First-principles data

gaseous InMe2(SH), name: dimethyl(sulfanyl)indium / CCSD(T)//ωB97X-D3(BJ) (remark: not checked against measurements) / vertical ionization potential: 9.28 eV / adiabatic ionization energy: 8.64 eV / adiabatic electron affinity (AEA): 0.64 eV / vertical detachment energy of the anion: 1.45 eV
gaseous SnH2(NCMe), name: (acetonitrile)dihydridotin / B2GP-PLYP-D3(BJ)//ωB97X-D3(BJ) (remark: not checked against measurements) / vertical ionization potential: 7.53 eV / adiabatic ionization energy: 7.02 eV / EA (adiabatic, anion made up of loosely associated fragments): 0.96 eV / anion VDE (anion is a weakly bound complex of fragments): 1.55 eV
gaseous Mo(NtBu)2Me, name: bis(tert-butylimido)(methyl)molybdenum / PBE0-D3(BJ)//ωB97X-D3(BJ) (remark: not checked against measurements) / vertical ionization potential: 6.81 eV / adiabatic ionization energy: 6.41 eV / VEA: 0.69 eV
gaseous TaOI, name: iodooxotantalum / ωB97M-V//ωB97X-D3(BJ) (remark: not checked against measurements; a ground state's spin is unsure) / vertical ionization potential: 7.90 eV / adiabatic ionization energy: 7.74 eV / adiabatic electron affinity (AEA): 2.00 eV
gaseous C2HF5, name: pentafluoroethane / r2SCAN-D4//ωB97X-D3(BJ) (remark: this method's mean absolute error is over its lab check's limit) / vertical ionization potential: 12.65 eV
gaseous La(OMe)2, name: dimethoxolanthanum / B2GP-PLYP-D3(BJ)//ωB97X-D3(BJ) (remark: not checked against measurements) / vertical ionization potential: 4.95 eV / adiabatic ionization energy: 4.81 eV / VEA: 0.61 eV / adiabatic electron affinity (AEA): 0.62 eV / vertical detachment energy of the anion: 0.67 eV
gaseous Re(OH), name: hydroxorhenium / CCSD(T)//ωB97X-D3(BJ) (remark: not checked against measurements) / vertical ionization potential: 7.81 eV / adiabatic ionization energy: 7.78 eV / VEA: 0.63 eV / adiabatic electron affinity (AEA): 0.87 eV / vertical detachment energy of the anion: 1.18 eV
gaseous B(OMe)3, name: trimethoxyborane / PBE0-D3(BJ)//ωB97X-D3(BJ) (remark: not checked against measurements) / vertical ionization potential: 10.13 eV / adiabatic ionization energy: 9.80 eV
gaseous SiMe(NH2), name: amido(methyl)silicon / CCSD(T)//ωB97X-D3(BJ) (remark: not checked against measurements) / vertical ionization potential: 8.41 eV / adiabatic ionization energy: 7.97 eV
gaseous BMe, name: methylboron / CCSD(T)//ωB97X-D3(BJ) / vertical ionization potential: 8.91 eV / adiabatic ionization energy: 8.87 eV
gaseous AsMe3, name: trimethylarsine / r2SCAN-D4//ωB97X-D3(BJ) (remark: this method's mean absolute error is over its lab check's limit) / vertical ionization potential: 8.51 eV
gaseous CoH, name: cobalt monohydride / PBE0-D3(BJ)//ωB97X-D3(BJ) (remark: not checked against measurements) / vertical ionization potential: 7.95 eV / adiabatic ionization energy: 7.96 eV / VEA: 0.60 eV
gaseous ZnF(OH), name: fluoro(hydroxo)zinc / r2SCAN-D4//ωB97X-D3(BJ) (remark: not checked against measurements) / vertical ionization potential: 11.25 eV / adiabatic ionization energy: 11.22 eV / VEA: 0.22 eV / adiabatic electron affinity (AEA): 0.61 eV / vertical detachment energy of the anion: 2.02 eV
gaseous AlMe2(OAc), name: (acetato)dimethylaluminium / PBE0-D3(BJ)//ωB97X-D3(BJ) (remark: not checked against measurements) / vertical ionization potential: 9.47 eV / adiabatic ionization energy: 8.69 eV
gaseous SbH2(SMe), name: dihydrido(methanethiolato)antimony / ωB97M-V//ωB97X-D3(BJ) (remark: not checked against measurements) / vertical ionization potential: 8.93 eV / adiabatic ionization energy: 8.53 eV / adiabatic electron affinity (AEA): 0.29 eV / vertical detachment energy of the anion: 1.08 eV
gaseous InMe3(NCMe), name: (acetonitrile)trimethylindium / B2GP-PLYP-D3(BJ)//ωB97X-D3(BJ) (remark: not checked against measurements) / vertical ionization potential: 8.12 eV / adiabatic ionization energy: 7.11 eV / adiabatic electron affinity (AEA): 0.08 eV / vertical detachment energy of the anion: 1.56 eV
gaseous TiCl3(OEt), name: trichloro(ethoxo)titanium / ωB97M-V//ωB97X-D3(BJ) (remark: not checked against measurements) / vertical ionization potential: 11.16 eV / VEA: 1.65 eV / adiabatic electron affinity (AEA): 2.41 eV / vertical detachment energy of the anion: 3.00 eV
gaseous TiH2F2, name: difluorodihydridotitanium / ωB97M-V//ωB97X-D3(BJ) (remark: not checked against measurements) / vertical ionization potential: 12.08 eV / adiabatic ionisation potential (AIP) for forming the rearranged cation: 8.06 eV / VEA: 1.37 eV / adiabatic electron affinity (AEA): 1.83 eV / vertical detachment energy of the anion: 2.20 eV
gaseous BH3(NH3), name: amminetrihydridoboron / ωB97M-V//ωB97X-D3(BJ) (remark: not checked against measurements) / vertical ionization potential: 10.68 eV / adiabatic ionization energy: 9.14 eV
gaseous SbH2Br, name: bromodihydridoantimony / ωB97M-V//ωB97X-D3(BJ) (remark: not checked against measurements) / vertical ionization potential: 9.70 eV / adiabatic ionisation potential (AIP) for forming the rearranged cation: 9.09 eV / VEA: 0.20 eV / adiabatic electron affinity (AEA): 1.14 eV / vertical detachment energy of the anion: 2.09 eV
gaseous AgCl(CNMe), name: chloro(methyl isocyanide)silver / B2GP-PLYP-D3(BJ)//ωB97X-D3(BJ) (remark: not checked against measurements) / vertical ionization potential: 9.12 eV / adiabatic ionization energy: 9.09 eV / adiabatic electron affinity (AEA): 0.53 eV / vertical detachment energy of the anion: 1.66 eV
gaseous CMe4, name: neopentane / ωB97M-V//ωB97X-D3(BJ) / vertical ionization potential: 11.09 eV / adiabatic ionization energy: 9.92 eV
gaseous SeBr, name: selenium monobromide / CCSD(T)//ωB97X-D3(BJ) (remark: not checked against measurements) / vertical ionization potential: 9.15 eV / adiabatic ionization energy: 9.12 eV / VEA: 2.33 eV / adiabatic electron affinity (AEA): 2.46 eV / vertical detachment energy of the anion: 2.51 eV
gaseous TeH(vinyl), name: hydrido(vinyl)tellurium / r2SCAN-D4//ωB97X-D3(BJ) (remark: not checked against measurements) / vertical ionization potential: 8.21 eV / adiabatic ionization energy: 8.04 eV
gaseous BMeF, name: fluoro(methyl)boron / ωB97M-V//ωB97X-D3(BJ) (remark: not checked against measurements) / vertical ionization potential: 8.24 eV / VEA: 0.13 eV / adiabatic electron affinity (AEA): 0.41 eV / vertical detachment energy of the anion: 0.67 eV
gaseous CCl3O, name: trichloromethoxy radical / CCSD(T)//ωB97X-D3(BJ) (remark: not checked against measurements) / vertical ionization potential: 11.53 eV / adiabatic IP (cation fragments into a weakly bound complex): 8.15 eV / VEA: 3.80 eV / vertical detachment energy of the anion: 5.60 eV
gaseous BH(CO), name: carbonylhydridoboron / PBE0-D3(BJ)//ωB97X-D3(BJ) (remark: not checked against measurements) / vertical ionization potential: 9.65 eV / adiabatic ionization energy: 9.40 eV / VEA: 0.95 eV / adiabatic electron affinity (AEA): 1.05 eV / vertical detachment energy of the anion: 1.14 eV
gaseous GaMe2(AsH3), name: (arsine)dimethylgallium / r2SCAN-D4//ωB97X-D3(BJ) (remark: not checked against measurements) / vertical ionization potential: 6.29 eV / adiabatic ionization energy: 5.38 eV / VEA: 0.37 eV / adiabatic electron affinity (AEA): 0.90 eV / vertical detachment energy of the anion: 1.19 eV
gaseous TaO(OH)2, name: dihydroxooxotantalum / r2SCAN-D4//ωB97X-D3(BJ) (remark: not checked against measurements) / vertical ionization potential: 8.32 eV / adiabatic ionization energy: 7.73 eV / VEA: 0.85 eV / adiabatic electron affinity (AEA): 0.98 eV / vertical detachment energy of the anion: 1.08 eV
gaseous Ta(OMe), name: methoxotantalum / ωB97M-V//ωB97X-D3(BJ) (remark: not checked against measurements) / vertical ionization potential: 6.72 eV / VEA: 0.17 eV / adiabatic electron affinity (AEA): 0.29 eV / vertical detachment energy of the anion: 0.37 eV
gaseous Ir(CO)(N2), name: carbonyl(dinitrogen)iridium / B2GP-PLYP-D3(BJ)//ωB97X-D3(BJ) (remark: not checked against measurements) / vertical ionization potential: 8.50 eV / adiabatic ionization energy: 8.49 eV
gaseous In(dmp), name: (3-dimethylaminopropyl)indium / PBE0-D3(BJ)//ωB97X-D3(BJ) (remark: not checked against measurements) / vertical ionization potential: 6.37 eV / adiabatic ionization energy: 6.19 eV